gaseous InMeI, name: iodo(methyl)indium / ωB97M-V//ωB97X-D3(BJ) / contribution of indium 5s atomic orbitals to the molecular orbital that loses an electron on vertical ionization: 30 % / contribution of indium 5p atomic orbitals to the molecular orbital that loses an electron on vertical ionization: 25 % / contribution of iodine 5p atomic orbitals to the molecular orbital that loses an electron on vertical ionization: 18 % / contribution of carbon 2p atomic orbitals to the molecular orbital that loses an electron on vertical ionization: 16 % / portion of the vertically ionised orbital falling outside the shells occupied in the free atoms: 6 % / root-mean-square radius of the orbital emptied on vertical ionisation: 2.2 Å
monoclinic Ga2O3, V(Ga), on the Ga site with 4 O neighbours at a mean 1.84 Å, net spin 2 μB at charge +1 and 1 μB at charge 0 / HISS (remark: the same atoms are lower as another defect; one charge is never the lowest (negative U); such barriers missed their lab check, and real ones can be far lower) / nonradiative electron capture barrier in the Marcus approximation, charge state +1 before capture: 0.39 eV
free-standing (100) slab of tetragonal (P42/nmc) Hf0.5Zr0.5O2 with 8 cation layers, indexed on a 3.6 × 3.6 × 5.2 Å cell, Hf and Zr in alternate planes, with 5 H2O taken up on each face per 37 Å² cell / r2SCAN+rVV10 (remark: not checked against measurements; some molecules are loosely bound and turn easily; sensitive to the arrangement of H) / out-of-plane distance between metal-ion layers 7 and 8, numbered from the termination with the higher vacuum level: 1.486 Å
Ca/Si co-doped zinc-blende AlN (12.5% Ca and 12.5% Si, as fractions of cation sites), stress-free, one quasi-random Al36Ca6Si6N48 cell / HSE06 on r2SCAN+rVV10 geometries (remark: this method missed its lab check) / calculated bandgap energy (counting any defect levels): 3.41 eV